Calculated properties

compound  symmetry  functional  remark  mixing enthalpy with respect to Pmn21 IrPdGe2 and Pmn21 PtPdGe2 [meV per atom]
IrPtPd2Ge4  Pm  mBEEF  doubtful: it includes the strain energy of another functional's geometry  -3.620